DFT results

| Compound | Space group | Functional | Lightness in the CIE L*a*b* color space | CIE 1976 a* coordinate | CIELAB b* | CIELAB chroma |
|---|---|---|---|---|---|---|
| Ag7Te2S2 | C2/m | r2SCAN | 60 | 1 | -6 | 6 |
| Y3TeO7 | Cmcm | r2SCAN | 44 | -1 | -5 | 5 |